PBEsol+SOC gives Mg2MnNi3 in P63/mmc a density of states within about 0.4 eV of the Fermi level of 0.690 states/eV per atom, a largest spin moment on one atom of 2.972 μB and a largest orbital moment on one atom, in size of 0.012 μB.

SG4 predicts that a neutral V_O center (site 1 of 2) in monoclinic Ba₆NO₃F₂ in C2/m, No. 12 (36-atom supercell) has a density of states within about 0.4 eV of the Fermi level of 0.272 states/eV per atom.

DFT (PBEsol) predicts that a vanadium-for-chromium substitution (site 2 of 2) in trigonal TiCrN₂ in P3̄m1, No. 164 (1 of 12 replaced) (remark: not the ground state; doubtful) has a substitution energy of -1.79 eV.

DFT (r2SCAN) gives a neutral Ag interstitial in InGaZnO4 in R3m (28-atom cell) a largest shift of a host atom of 0.167 Å.

hybrid DFT (HSE06) gives a neutral S_Se center in monoclinic NaSeAsS in Cc, No. 9 (32-atom supercell) a computed widest gap near the Fermi level of 1.797 eV and a computed gap between filled and empty levels of 1.797 eV.

DFT (PBEsol) predicts that a neutral V_Ti center (8-fold site) in hexagonal Ti₅In₃ in P6₃/mcm, No. 193 (In-rich environment, 32 atoms per supercell) has a formation energy of 1.47 eV.

DFT (r2SCAN) predicts that monoclinic CoCu₃Ni in Cm, No. 8 (remark: doubtful: two programs disagree under PBEsol) has a density of states within about 0.4 eV of the Fermi level of 0.611 states/eV per atom.

DFT (r2SCAN) gives a (100)-oriented film of SrTiN₂ (around 10 angstroms thick, outermost titanium swapped out for zirconium) an electron affinity of 1.51 eV.

DFT (r2SCAN) predicts that tetragonal HfRhPtZn in I4̄m2, No. 119 has a density of states within about 0.4 eV of the Fermi level of 0.279 states/eV per atom.

r²SCAN+D3(BJ) gives a neutral Hᵢ center in tetragonal VPd₅Au₂ in I4/mmm, No. 139 (32-atom simulation cell, with respect to the elemental phases) (remark: doubtful: it includes the strain energy of another functional's geometry) a formation energy of -0.41 eV.

DFT (r2SCAN) predicts that a neutral V_In center (site 3 of 8) in monoclinic In₈P₄As₃Sb in Cm, No. 8 (32-atom supercell) has a mean outward shift of the defect site's first shell of neighbours of -0.161 Å and a largest shift of a host atom of 0.231 Å.

r²SCAN+rVV10 gives a monoclinic Nb₄Au(0 0 1) slab in C2/m, No. 12 (film thickness 16.2 Å) a surface energy of 2.53 J/m².

hybrid DFT (HSE06) gives a Si_Al center in tetragonal Zr₂InAl in P4/mmm, No. 123 (1 of 8 replaced) a density of states within about 0.4 eV of the Fermi level of 0.506 states/eV per atom.

hybrid DFT (HSE06) predicts that hexagonal SrPd₆Si₄ in P6̄m2, No. 187 has a density of states within about 0.4 eV of the Fermi level of 0.301 states/eV per atom.

DFT (PBEsol) predicts that monoclinic Hg₄Se₃S in Cm, No. 8 has a density of 7.954 g/cm³, a mean distance to the nearest neighbour of 2.602 Å, a lattice constant a of 15.87 Å, a lattice constant b of 4.293 Å, a lattice constant c of 7.428 Å and a β of the conventional cell of 117.9 °.

DFT (r2SCAN) gives a tetragonal ScAsTe(1 0 0) slab in P4/nmm, No. 129 (film thickness 3.9 Å) a computed smallest direct gap of 0.375 eV.